Relaxed structures from a DFT study of one H2 molecule in amorphous Na2Si2O5

They can include metastable forms, forms that only their symmetry keeps from distorting, and reference structures, such as a clean host or a free molecule. Many lattices were held, and may come from another functional. Learned potentials proposed many of the starting structures, and made any amorphous part.

A cell of the film with one added H2 (2 H, 24 Na, 60 O and 24 Si atoms), relaxed in r2SCAN+rVV10:
110
Lattice="10.5863 -0.2178 0.1913 -0.2059 11.5864 0.1078 0.2022 0.1109 12.012" pbc="T T T"
O 6.295 1.384 0.244
Na 1.06 5.804 0.52
O 4.767 3.442 0.67
O 2.258 0.589 0.849
O 9.854 2.36 0.977
Si 9.078 3.713 1.083
Na 3.937 10.863 1.086
O 7.433 3.566 1.161
Si 4.208 4.936 1.228
O 3.833 8.183 1.292
O 9.18 9.73 1.435
Na 10.312 0.25 1.467
O 2.681 4.798 1.678
Na 2.719 2.523 1.801
O 5.255 5.4 2.316
O 8.676 7.248 2.3
O 9.4 4.6 2.477
O 1.602 7.855 2.712
Si 8.804 8.88 2.694
Si 3.216 8.239 2.811
Na 6.077 3.458 3.047
Na 6.115 7.221 3.049
O 3.188 9.866 3.097
Si 9.006 5.966 3.24
H 0.973 0.262 3.291
O 7.4 9.22 3.457
H 0.399 0.626 3.618
O 4.008 2.829 3.659
Na 3.567 5.175 3.947
O 4.012 7.464 3.922
Si 0.541 7.956 3.94
O 9.992 8.882 3.867
O 7.704 5.785 4.199
O 10.324 6.306 4.157
O 5.369 10.602 4.292
O 3.273 0.364 4.474
Si 3.776 10.502 4.483
Na 10.508 3.668 4.727
Si 6.85 10.087 4.776
Si 3.829 1.845 4.866
O 7.779 11.429 4.879
O 6.874 3.518 5.159
O 9.902 1.672 5.435
O 1.165 8.219 5.385
Si 7.593 4.948 5.617
O 5.211 1.546 5.707
O 3.379 9.623 5.766
Si 8.825 0.644 5.97
O 2.723 2.373 5.95
Na 4.714 7.784 6.117
O 6.782 9.172 6.076
O 1.327 4.569 6.219
Na 1.103 0.596 6.252
Si 6.4 2.432 6.289
O 8.965 4.711 6.31
O 4.001 4.688 6.365
Na 9.73 9.216 6.434
O 6.407 5.737 6.494
Na 0.126 6.316 6.649
Si 2.103 8.958 6.608
Si 2.619 3.832 6.69
O 7.594 1.497 6.824
O 9.128 11.168 7.137
O 1.225 10.084 7.289
Si 5.284 4.887 7.388
Na 10.138 3.095 7.466
O 2.692 7.817 7.541
O 5.929 3.36 7.567
Na 7.313 7.633 7.729
O 9.509 7.601 7.882
Na 7.095 10.687 7.958
O 3.339 0.875 8.332
O 0.738 1.625 8.297
O 2.716 3.467 8.317
O 4.919 5.571 8.748
Si 2.171 1.973 8.816
Na 7.626 2.615 9.036
O 4.816 10.322 9.044
Na 10.345 10.81 9.001
Na 2.65 6.214 9.073
Si 4.22 0.074 9.416
Si 9.774 7.365 9.427
O 0.277 6.252 9.509
Na 1.941 9.066 9.465
O 9.488 3.681 9.56
O 7.066 9.006 9.55
O 5.38 1.105 9.946
Na 4.499 3.54 10.011
O 8.543 6.335 10.044
O 8.026 0.563 10.181
Si 5.721 9.484 10.193
Si 9.615 5.066 10.284
O 10.216 8.635 10.275
O 2.337 2.004 10.462
Na 6.345 6.058 10.46
Na 10.037 1.747 10.659
O 6.656 3.734 10.682
O 3.025 11.134 10.721
O 4.82 8.302 10.801
Si 6.635 0.569 10.923
O 0.415 11.571 11.127
Na 8.669 10.018 11.226
Si 2.069 0.573 11.333
O 2.304 7.638 11.359
O 5.94 10.607 11.427
Si 3.809 7.564 11.84
O 9.752 4.909 11.934
O 4.442 6.044 11.884
Na 0.623 9.273 12.045
Si 6.474 3.155 12.13

A cell of the film with one added H2 (2 H, 24 Na, 60 O and 24 Si atoms), relaxed in r2SCAN+rVV10:
110
Lattice="10.5863 -0.2178 0.1913 -0.2059 11.5864 0.1078 0.2022 0.1109 12.012" pbc="T T T"
O 6.31 1.404 0.234
O 4.794 3.469 0.678
Na 1.037 5.883 0.725
O 2.244 0.586 0.83
O 9.881 2.368 0.975
O 7.465 3.583 1.132
Si 9.11 3.726 1.068
Na 3.895 10.822 1.078
Si 4.254 4.962 1.258
O 3.838 8.201 1.309
O 9.186 9.743 1.449
Na 10.356 0.255 1.508
O 2.732 4.828 1.727
Na 2.779 2.524 1.761
O 5.313 5.407 2.34
O 8.692 7.255 2.309
O 9.424 4.614 2.469
O 1.603 7.82 2.716
Si 8.814 8.887 2.706
Si 3.213 8.229 2.824
Na 6.124 3.452 3.038
Na 6.127 7.235 3.084
O 3.152 9.853 3.114
Si 9.01 5.968 3.246
O 7.411 9.215 3.475
O 4.05 2.811 3.641
O 4.016 7.461 3.934
Si 0.547 7.95 3.948
O 10.013 8.891 3.872
Na 3.608 5.162 3.966
O 7.711 5.778 4.203
O 10.321 6.308 4.173
O 5.353 10.591 4.269
O 3.257 0.364 4.463
Si 3.761 10.502 4.483
Na 10.508 3.642 4.725
Si 6.833 10.09 4.778
Si 3.841 1.838 4.851
O 7.754 11.435 4.875
O 6.866 3.516 5.156
O 9.921 1.638 5.403
O 1.178 8.21 5.389
Si 7.592 4.941 5.62
O 5.212 1.53 5.709
O 3.379 9.634 5.778
O 2.723 2.381 5.917
Si 8.827 0.636 5.954
Na 4.709 7.792 6.128
O 6.752 9.18 6.08
Na 1.105 0.575 6.218
O 1.322 4.567 6.216
Si 6.4 2.425 6.285
O 8.961 4.69 6.315
O 3.998 4.689 6.36
Na 9.727 9.206 6.427
O 6.407 5.732 6.495
Si 2.106 8.958 6.615
Si 2.617 3.827 6.675
Na 0.115 6.305 6.663
O 7.612 1.51 6.815
O 9.116 11.155 7.124
O 1.214 10.074 7.29
Si 5.279 4.882 7.386
Na 10.14 3.083 7.466
O 2.702 7.822 7.549
O 5.923 3.354 7.562
Na 7.272 7.638 7.736
O 9.463 7.6 7.865
Na 7.099 10.685 7.978
O 3.334 0.855 8.306
O 0.729 1.604 8.265
O 2.711 3.442 8.295
O 4.911 5.567 8.744
Si 2.163 1.948 8.783
Na 7.632 2.641 9.027
O 4.829 10.335 9.038
Na 10.342 10.796 8.987
Na 2.628 6.193 9.053
Si 4.205 0.069 9.409
Si 9.752 7.37 9.407
O 0.271 6.27 9.456
Na 1.942 9.038 9.476
O 9.512 3.681 9.575
O 7.047 8.984 9.578
O 5.338 1.115 9.965
Na 4.484 3.536 10.005
O 7.992 0.565 10.15
O 8.546 6.331 10.055
Si 5.703 9.491 10.202
Si 9.64 5.077 10.282
O 10.201 8.641 10.251
O 2.318 1.97 10.431
Na 6.341 6.069 10.455
Na 10.029 1.729 10.652
O 6.648 3.747 10.663
O 2.999 11.11 10.699
H 2.055 4.342 10.761
O 4.76 8.336 10.796
Si 6.614 0.581 10.917
H 2.519 4.829 11.089
O 0.39 11.556 11.124
Na 8.654 10.017 11.229
Si 2.048 0.553 11.315
O 2.281 7.624 11.416
O 5.926 10.619 11.433
O 9.8 4.928 11.932
O 4.481 6.077 11.918
Si 3.797 7.574 11.863
Na 0.601 9.273 12.025
Si 6.49 3.175 12.116

A cell of the film with one added H2 (2 H, 24 Na, 60 O and 24 Si atoms), relaxed in r2SCAN+rVV10:
110
Lattice="10.5863 -0.2178 0.1913 -0.2059 11.5864 0.1078 0.2022 0.1109 12.012" pbc="T T T"
O 6.327 1.369 0.236
O 4.796 3.354 0.66
Na 1.081 6.032 0.654
H 2.277 9.646 0.777
O 2.152 0.899 0.874
O 9.988 2.433 1.066
O 7.498 3.535 1.13
Si 9.131 3.751 1.096
Si 4.186 4.835 1.205
H 2 10.204 1.186
Na 10.242 0.211 1.398
O 3.911 7.935 1.378
O 9.142 9.713 1.371
Na 1.584 2.856 1.591
Na 4.217 1.159 1.658
O 2.655 4.747 1.668
O 5.239 5.327 2.277
O 8.687 7.238 2.289
O 9.422 4.625 2.501
O 1.64 7.705 2.731
Si 8.821 8.877 2.655
Si 3.257 8.118 2.859
Na 6.084 7.195 2.966
Na 6.192 3.509 3.055
O 3.182 9.726 3.178
Si 9.001 5.986 3.267
O 4.169 2.614 3.505
O 7.44 9.199 3.46
O 10.065 8.909 3.769
Na 3.602 5.088 3.92
Si 0.568 7.96 3.924
O 4.035 7.352 3.995
O 7.685 5.766 4.194
O 10.287 6.346 4.211
O 5.388 10.566 4.292
O 3.291 0.283 4.473
Si 3.8 10.414 4.505
Si 3.894 1.765 4.8
Na 10.468 3.673 4.778
Si 6.874 10.064 4.77
O 7.788 11.42 4.868
O 6.886 3.506 5.169
O 9.939 1.639 5.39
O 1.18 8.266 5.364
Si 7.605 4.938 5.625
O 5.237 1.509 5.716
O 2.767 2.397 5.804
O 3.445 9.586 5.836
Si 8.855 0.629 5.947
O 6.82 9.153 6.071
Na 1.151 0.574 6.196
O 1.361 4.555 6.172
Na 4.713 7.705 6.153
Si 6.42 2.408 6.293
O 4.049 4.672 6.309
O 8.988 4.7 6.297
Na 9.754 9.204 6.436
O 6.436 5.721 6.516
Si 2.662 3.816 6.618
Na 0.199 6.321 6.618
Si 2.121 8.947 6.621
O 7.637 1.497 6.813
O 9.15 11.157 7.124
O 1.256 10.086 7.297
Si 5.295 4.862 7.381
Na 10.174 3.093 7.472
O 2.646 7.769 7.545
O 5.943 3.338 7.567
Na 7.337 7.608 7.699
O 9.528 7.56 7.844
Na 7.097 10.654 7.921
O 0.792 1.617 8.24
O 2.776 3.434 8.231
O 3.392 0.851 8.356
O 4.908 5.555 8.729
Si 2.221 1.965 8.775
Na 7.639 2.617 9.038
Na 10.38 10.824 8.989
Na 2.663 6.228 9.128
O 4.737 10.232 9.145
Si 9.798 7.363 9.391
Si 4.257 0.064 9.473
O 0.308 6.265 9.506
O 7.066 8.985 9.471
Na 1.998 9.087 9.462
O 9.517 3.693 9.578
O 5.492 1.053 9.903
O 8.574 6.343 10.047
Na 4.463 3.596 10.058
O 8.13 0.604 10.224
O 10.226 8.656 10.211
Si 5.762 9.436 10.219
Si 9.653 5.084 10.291
O 2.339 2.087 10.42
Na 6.351 6.069 10.436
Na 10.115 1.754 10.578
O 6.671 3.752 10.669
O 3.074 11.267 10.819
Si 6.717 0.53 10.922
O 4.996 8.199 10.91
O 0.464 11.622 11.132
Na 8.613 9.966 11.165
O 2.403 7.667 11.33
Si 2.094 0.682 11.358
O 6.094 10.563 11.399
O 4.403 5.911 11.834
O 9.809 4.935 11.947
Si 3.885 7.487 11.867
Na 0.569 9.335 11.943
Si 6.517 3.143 12.103

A cell of the film with one added H2 (2 H, 24 Na, 60 O and 24 Si atoms), relaxed in r2SCAN+rVV10:
110
Lattice="10.5863 -0.2178 0.1913 -0.2059 11.5864 0.1078 0.2022 0.1109 12.012" pbc="T T T"
O 6.345 1.382 0.183
O 4.754 3.353 0.614
Na 1.043 6.051 0.574
O 2.063 0.845 0.891
O 9.889 2.394 1.027
O 7.437 3.57 1.104
Si 9.074 3.737 1.081
Si 4.127 4.828 1.171
Na 10.205 0.195 1.443
O 3.84 7.953 1.379
O 9.167 9.679 1.395
Na 1.471 2.86 1.47
H 5.127 10.877 1.537
O 2.592 4.712 1.614
H 4.435 10.608 1.602
Na 4.101 1.271 1.666
O 5.166 5.322 2.255
O 8.641 7.205 2.291
O 9.372 4.584 2.497
O 1.55 7.666 2.707
Si 8.785 8.842 2.662
Na 6.011 7.188 2.949
Si 3.163 8.097 2.852
Na 6.167 3.53 3.041
O 3.025 9.699 3.176
Si 8.948 5.946 3.261
O 7.385 9.188 3.423
O 4.143 2.648 3.531
O 9.991 8.856 3.816
Na 3.562 5.057 3.912
Si 0.505 7.906 3.933
O 3.953 7.338 3.985
O 7.626 5.723 4.18
O 10.23 6.289 4.217
O 5.303 10.492 4.261
O 3.249 0.288 4.411
Si 3.711 10.397 4.469
Si 6.804 10.039 4.737
Si 3.846 1.757 4.793
Na 10.424 3.672 4.774
O 7.684 11.42 4.837
O 6.827 3.477 5.163
O 9.862 1.631 5.336
O 1.139 8.198 5.365
Si 7.542 4.908 5.619
O 5.176 1.474 5.721
O 2.706 2.36 5.8
O 3.364 9.594 5.817
Si 8.785 0.617 5.9
O 6.78 9.126 6.039
Na 4.669 7.732 6.141
Na 1.061 0.554 6.182
O 1.294 4.511 6.204
Si 6.359 2.381 6.287
O 3.98 4.639 6.307
O 8.918 4.684 6.311
Na 9.7 9.175 6.416
O 6.369 5.7 6.497
Si 2.603 3.772 6.628
Si 2.061 8.925 6.608
Na 0.146 6.282 6.669
O 7.585 1.477 6.8
O 9.106 11.14 7.059
O 1.178 10.056 7.275
Si 5.232 4.843 7.367
Na 10.121 3.066 7.464
O 2.619 7.771 7.543
O 5.886 3.319 7.558
Na 7.33 7.579 7.656
O 9.515 7.567 7.875
Na 7.07 10.646 7.886
O 0.73 1.587 8.238
O 2.737 3.376 8.237
O 3.313 0.783 8.382
O 4.852 5.535 8.717
Si 2.159 1.917 8.784
Na 7.628 2.659 8.997
Na 10.296 10.805 8.965
Na 2.644 6.241 9.13
O 4.694 10.204 9.163
Si 9.775 7.367 9.424
O 7.037 8.945 9.41
Na 1.949 9.089 9.425
Si 4.194 0.02 9.504
O 0.292 6.265 9.528
O 9.508 3.691 9.575
O 5.409 1.037 9.918
Na 4.446 3.547 10.004
O 8.087 0.639 10.113
O 8.553 6.334 10.062
Si 5.766 9.419 10.196
Si 9.635 5.078 10.295
O 10.212 8.644 10.263
O 2.275 2.039 10.432
Na 6.307 6.077 10.408
Na 10.054 1.737 10.591
O 6.637 3.764 10.63
Si 6.702 0.544 10.863
O 5.016 8.206 10.946
O 3.012 11.21 10.855
O 0.396 11.587 11.133
Na 8.633 9.968 11.212
O 2.388 7.724 11.304
O 6.158 10.561 11.337
Si 2.026 0.638 11.371
O 4.345 5.929 11.819
O 9.79 4.921 11.95
Si 3.859 7.516 11.861
Na 0.693 9.37 11.989
Si 6.483 3.151 12.063

A cell of the film with one added H2 (2 H, 24 Na, 60 O and 24 Si atoms), relaxed in r2SCAN+rVV10:
110
Lattice="11.727 -0.1606 0.0429 -0.1636 11.0935 -0.3904 0.0427 -0.3998 11.1736" pbc="T T T"
Si 5.972 8.601 -0.157
O 5.519 1.474 0.006
O 4.432 8.4 0.23
Na 0.089 10.562 0.369
O 6.387 5.536 0.564
Na 0.774 6.989 0.64
Na 9.616 7.564 0.937
O 6.939 8.458 1.165
Na 10.895 2.706 1.297
O 1.049 1.599 1.365
Na 7.77 3.788 1.476
Na 2.111 4.557 1.481
Si 3.665 8.075 1.633
Si 5.25 1.66 1.697
O 2.802 6.76 1.653
O 3.622 1.314 1.775
O 11.64 4.873 1.813
O 11.427 8.59 1.841
O 5.535 3.207 1.942
O 2.869 9.466 1.975
Na 4.869 5.408 2.123
O 6.17 0.638 2.465
Si 2.167 1.599 2.492
O 9.419 6.102 2.732
O 4.865 7.975 2.763
Si 6.479 8.257 2.76
Na 8.224 0.162 3.084
O 9.205 2.233 3.064
Si 10.923 5.448 3.085
O 2.258 3.016 3.299
O 6.943 6.749 3.296
Si 11.518 8.356 3.414
Si 2.354 10.031 3.39
O 1.869 0.395 3.584
O 7.003 9.425 3.671
O -0.032 6.872 3.751
Si 8.271 6.037 3.923
O 7.953 4.396 3.986
O 1.275 9.008 4.029
O 3.992 4.868 4.094
Si 9.222 3.309 4.207
Na 5.969 3.416 4.182
O 10.54 4.312 4.254
O 10.457 9.037 4.377
Na 5.589 0.198 4.501
Si 3.284 3.499 4.532
O 3.514 10.162 4.517
Na 2.208 6.668 4.617
H 11.415 1.238 4.669
O 4.24 2.281 4.961
Na 5.216 6.442 5.033
Na 8.483 8.961 5.22
H 11.525 1.646 5.286
O 8.661 6.612 5.335
Na 0.115 10.484 5.581
O 9.052 2.769 5.765
O 2.286 3.875 5.789
O 3.919 7.936 5.98
Si 3.865 9.5 5.98
Na 10.753 7.41 6.126
O 5.25 10.366 6.296
O 0.654 5.942 6.527
O 7.655 0.629 6.567
Na 10.122 4.844 6.665
Si 1.362 4.583 6.885
Na 3.799 1.437 6.963
Si 8.164 2.13 6.974
O 5.622 5.453 7
O 2.794 10.188 7.046
O 6.825 3.033 7.103
Si 6.677 10.577 7.067
O 0.268 3.382 7.254
Na 7.392 6.939 7.282
O 7.528 9.272 7.269
O 11.409 9.085 7.545
O 0.155 0.726 7.835
Si 5.915 4.167 7.854
Na 3.91 6.702 7.904
O 9.488 6.655 8.048
O 9.054 2.046 8.33
Si 0.547 2.208 8.337
O 2.319 4.812 8.252
O 4.551 3.348 8.371
Na 0.712 7.322 8.417
Si 11.55 10.326 8.531
O 2.175 2.233 8.638
Na 9.293 8.775 8.562
Si 2.659 9.738 8.653
O 6.458 0.281 8.864
O 2.694 8.203 8.902
O 9.978 4.361 9.016
Si 3.062 3.597 9.071
O 6.753 4.546 9.212
O 1.317 10.491 9.265
Si 9.881 5.954 9.427
O 3.874 10.615 9.373
Si 9.809 2.868 9.59
O 10.407 10.46 9.642
O 11.384 2.335 9.7
O 6.427 7.112 9.873
Si 5.564 -0.165 10.161
O 11.109 6.591 10.202
Na 8.571 0.414 10.299
Si 7.042 5.65 10.397
O 6.245 9.674 10.37
O 8.628 5.958 10.517
O 3.162 3.641 10.636
Na 2.575 1.23 10.821
O 9.078 2.55 10.949
Na 5.394 3.334 10.879

A cell of the film with one added H2 (2 H, 24 Na, 60 O and 24 Si atoms), relaxed in r2SCAN+rVV10:
110
Lattice="11.727 -0.1606 0.0429 -0.1636 11.0935 -0.3904 0.0427 -0.3998 11.1736" pbc="T T T"
Si 5.907 8.503 -0.175
O 5.577 1.421 0.034
O 4.379 8.274 0.245
H 9.104 10.345 0.449
Na 0.137 10.562 0.378
O 6.383 5.464 0.523
H 8.421 10.095 0.638
Na 0.745 6.993 0.66
Na 9.604 7.569 0.96
O 6.888 8.377 1.137
Na 10.918 2.71 1.309
O 1.09 1.61 1.351
Na 2.092 4.554 1.43
Na 7.802 3.779 1.468
Si 5.288 1.633 1.717
Si 3.636 8.054 1.682
O 3.658 1.294 1.79
O 11.641 4.882 1.826
O 2.735 6.767 1.777
O 5.57 3.179 1.943
O 11.43 8.588 1.855
O 2.883 9.479 1.989
Na 4.911 5.365 2.087
O 6.207 0.63 2.514
Si 2.199 1.617 2.489
Si 6.477 8.199 2.742
O 9.418 6.092 2.756
O 4.857 7.968 2.79
Na 8.294 0.155 3.11
O 9.269 2.218 3.051
Si 10.93 5.449 3.106
O 2.293 3.052 3.257
O 6.93 6.691 3.274
Si 11.517 8.356 3.429
Si 2.353 10.056 3.399
O 1.875 0.426 3.594
O 7.045 9.366 3.628
O -0.025 6.874 3.771
Si 8.256 5.991 3.928
O 7.959 4.346 3.988
O 4.092 4.875 4.025
O 1.269 9.037 4.033
Si 9.252 3.284 4.202
Na 5.927 3.353 4.23
O 10.549 4.311 4.27
Na 2.298 6.594 4.387
O 10.443 9.028 4.383
Na 5.689 0.005 4.487
Si 3.234 3.621 4.526
O 3.52 10.174 4.523
Na 5.245 6.428 5.036
O 4.076 2.419 5.157
Na 8.468 8.907 5.223
O 8.611 6.572 5.348
O 2.12 4.331 5.521
Na 0.092 10.487 5.56
O 9.09 2.713 5.748
O 3.942 7.931 5.962
Si 3.866 9.492 5.979
Na 10.702 7.428 6.168
O 5.256 10.362 6.307
O 7.675 0.605 6.59
Na 10.012 4.899 6.671
O 0.435 5.979 6.741
Si 1.284 4.666 6.846
Si 8.188 2.116 6.965
O 6.842 3.018 7.046
O 5.619 5.436 7.002
O 2.797 10.173 7.046
Na 3.906 1.356 7.051
O 0.352 3.32 7.13
Si 6.687 10.557 7.083
Na 7.338 6.951 7.308
O 7.525 9.244 7.269
O 11.38 9.094 7.553
O 0.176 0.714 7.799
Si 5.939 4.141 7.831
Na 3.887 6.685 7.862
O 2.362 4.778 8.14
O 9.402 6.694 8.089
O 9.068 2.076 8.328
Si 0.595 2.2 8.264
O 4.594 3.316 8.378
Na 0.703 7.385 8.477
Si 11.547 10.343 8.52
O 2.217 2.208 8.594
Na 9.272 8.808 8.61
Si 2.665 9.744 8.655
O 6.478 0.243 8.89
O 2.732 8.213 8.919
Si 3.08 3.589 9.011
O 10.033 4.398 8.995
O 6.817 4.495 9.171
O 1.314 10.483 9.259
Si 9.87 5.983 9.435
O 3.86 10.663 9.363
O 11.441 2.367 9.625
Si 9.867 2.902 9.563
O 10.416 10.515 9.636
O 6.392 7.036 9.85
Si 5.56 -0.203 10.173
O 11.078 6.65 10.22
Na 8.584 0.492 10.294
Si 7.056 5.592 10.372
O 6.152 9.582 10.361
O 8.631 5.923 10.544
O 3.148 3.67 10.58
Na 2.566 1.248 10.793
Na 5.381 3.282 10.849
O 9.159 2.59 10.937

A cell of the film with one added H2 (2 H, 24 Na, 60 O and 24 Si atoms), relaxed in r2SCAN+rVV10:
110
Lattice="11.727 -0.1606 0.0429 -0.1636 11.0935 -0.3904 0.0427 -0.3998 11.1736" pbc="T T T"
Si 5.983 8.611 -0.145
O 5.502 1.476 0.014
O 4.442 8.412 0.239
Na 0.103 10.554 0.373
O 6.389 5.54 0.572
Na 0.792 6.976 0.63
Na 9.634 7.545 0.953
O 6.948 8.472 1.177
Na 10.895 2.72 1.277
O 1.044 1.613 1.379
Na 7.782 3.793 1.489
Na 2.123 4.56 1.509
Si 3.672 8.085 1.642
Si 5.237 1.659 1.706
O 2.811 6.77 1.659
O 3.607 1.326 1.796
O 11.645 4.867 1.82
O 11.457 8.547 1.859
O 5.542 3.202 1.951
O 2.877 9.479 1.982
Na 4.871 5.409 2.123
H 10.33 10.622 2.307
O 6.139 0.62 2.469
Si 2.153 1.605 2.515
H 10.456 0.275 2.592
O 9.435 6.101 2.755
O 4.872 7.982 2.773
Si 6.485 8.271 2.771
Na 8.187 0.179 3.07
O 9.175 2.263 3.058
Si 10.937 5.436 3.099
O 2.249 3.015 3.333
O 6.958 6.766 3.306
Si 11.549 8.32 3.433
Si 2.358 10.035 3.399
O 1.846 0.393 3.603
O 7.003 9.44 3.683
O -0.002 6.843 3.775
Si 8.282 6.052 3.942
O 7.953 4.415 4.022
O 1.301 8.991 4.042
O 4.004 4.866 4.088
Si 9.217 3.318 4.218
Na 5.972 3.414 4.186
O 10.547 4.302 4.266
O 10.484 9.008 4.388
Na 5.593 0.215 4.521
O 3.518 10.176 4.525
Si 3.288 3.509 4.552
Na 2.234 6.653 4.632
O 4.24 2.292 4.993
Na 5.224 6.444 5.032
Na 8.497 8.983 5.215
O 8.669 6.632 5.352
Na 0.138 10.468 5.584
O 9.064 2.753 5.767
O 2.304 3.928 5.802
O 3.919 7.937 5.977
Si 3.865 9.501 5.984
Na 10.744 7.41 6.151
O 5.25 10.362 6.31
O 7.644 0.636 6.57
O 0.643 5.953 6.561
Na 10.125 4.846 6.673
Si 1.361 4.597 6.907
Na 3.815 1.432 6.997
Si 8.164 2.133 6.979
O 5.622 5.463 7.008
O 6.834 3.049 7.106
O 2.792 10.184 7.051
Si 6.678 10.581 7.076
O 0.279 3.382 7.252
Na 7.392 6.952 7.288
O 7.538 9.282 7.277
O 11.412 9.085 7.553
O 0.164 0.724 7.828
Si 5.918 4.178 7.862
Na 3.902 6.704 7.901
O 9.479 6.658 8.065
O 9.055 2.044 8.334
Si 0.554 2.208 8.333
O 2.316 4.817 8.277
O 4.555 3.358 8.383
Na 0.715 7.328 8.434
Si 11.554 10.33 8.533
O 2.181 2.235 8.645
Na 9.292 8.779 8.584
Si 2.661 9.738 8.659
O 6.458 0.289 8.872
O 2.696 8.204 8.913
O 9.984 4.36 9.019
Si 3.065 3.6 9.086
O 6.757 4.555 9.219
O 1.32 10.494 9.27
Si 9.883 5.952 9.437
O 3.877 10.613 9.376
Si 9.813 2.866 9.589
O 10.413 10.467 9.645
O 11.387 2.331 9.696
O 6.443 7.122 9.887
Si 5.564 -0.162 10.168
O 11.112 6.589 10.21
Na 8.58 0.41 10.312
Si 7.048 5.655 10.408
O 6.254 9.684 10.377
O 8.636 5.948 10.535
O 3.167 3.637 10.651
Na 2.568 1.237 10.835
O 9.083 2.552 10.95
Na 5.404 3.336 10.886

A cell of the film with one added H2 (2 H, 24 Na, 60 O and 24 Si atoms), relaxed in r2SCAN+rVV10:
110
Lattice="11.727 -0.1606 0.0429 -0.1636 11.0935 -0.3904 0.0427 -0.3998 11.1736" pbc="T T T"
Si 5.97 8.605 -0.144
O 5.525 1.472 0.017
O 4.428 8.418 0.243
Na 0.109 10.549 0.327
O 6.409 5.528 0.57
Na 0.79 6.994 0.617
Na 9.622 7.557 0.937
H 9.444 10.702 0.978
O 6.933 8.457 1.18
Na 10.922 2.738 1.288
O 1.049 1.593 1.362
Na 7.779 3.778 1.481
Na 2.126 4.567 1.484
H 9.76 0.301 1.613
Si 3.656 8.082 1.642
Si 5.245 1.663 1.706
O 2.796 6.768 1.651
O 3.618 1.31 1.785
O 11.652 4.887 1.811
O 11.442 8.578 1.819
O 5.527 3.212 1.942
O 2.862 9.474 1.989
Na 4.878 5.415 2.124
O 6.164 0.65 2.487
Si 2.16 1.6 2.496
O 9.416 6.091 2.726
O 4.855 7.962 2.771
Si 6.467 8.251 2.772
O 9.227 2.222 3.078
Si 10.927 5.452 3.082
Na 8.176 0.168 3.209
O 2.255 3.021 3.298
O 6.941 6.742 3.302
Si 11.506 8.362 3.395
Si 2.337 10.039 3.4
O 1.849 0.408 3.603
O 6.968 9.416 3.697
O -0.044 6.883 3.753
Si 8.273 6.027 3.922
O 7.963 4.384 3.991
O 1.251 9.021 4.032
O 3.997 4.869 4.088
Si 9.24 3.305 4.214
Na 5.974 3.413 4.179
O 10.553 4.314 4.251
O 10.426 9.049 4.333
Na 5.543 0.222 4.509
Si 3.288 3.502 4.528
O 3.497 10.163 4.526
Na 2.2 6.676 4.622
O 4.241 2.281 4.956
Na 5.212 6.446 5.035
Na 8.464 8.935 5.214
O 8.668 6.602 5.332
Na 0.073 10.526 5.515
O 9.08 2.759 5.77
O 2.301 3.88 5.791
O 3.926 7.941 5.989
Si 3.87 9.506 5.986
Na 10.76 7.411 6.099
O 5.254 10.377 6.289
O 0.677 5.959 6.515
O 7.661 0.635 6.572
Na 10.14 4.849 6.664
Si 1.378 4.598 6.882
Na 3.798 1.441 6.963
Si 8.175 2.136 6.979
O 5.628 5.462 7.003
O 6.841 3.048 7.094
O 2.811 10.196 7.057
Si 6.679 10.582 7.068
O 0.274 3.409 7.25
Na 7.397 6.942 7.284
O 7.523 9.271 7.263
O 11.425 9.1 7.49
O 0.171 0.744 7.789
Si 5.925 4.174 7.853
Na 3.925 6.718 7.917
O 9.503 6.66 8.036
O 2.334 4.824 8.25
O 9.056 2.055 8.339
Si 0.556 2.221 8.314
O 4.562 3.351 8.369
Na 0.713 7.339 8.398
Na 9.303 8.788 8.535
Si 11.56 10.339 8.48
O 2.182 2.244 8.623
Si 2.665 9.745 8.658
O 6.456 0.279 8.867
O 2.691 8.211 8.915
O 9.988 4.367 9.024
Si 3.071 3.603 9.065
O 6.761 4.55 9.214
O 1.314 10.504 9.242
Si 9.889 5.964 9.42
O 3.875 10.618 9.392
Si 9.822 2.871 9.591
O 10.411 10.47 9.582
O 11.396 2.332 9.684
O 6.414 7.11 9.887
Si 5.569 -0.165 10.169
O 11.116 6.605 10.192
Na 8.597 0.411 10.363
Si 7.049 5.653 10.4
O 6.251 9.675 10.378
O 8.632 5.979 10.505
O 3.167 3.642 10.631
Na 2.567 1.239 10.812
Na 5.4 3.336 10.881
O 9.106 2.556 10.959
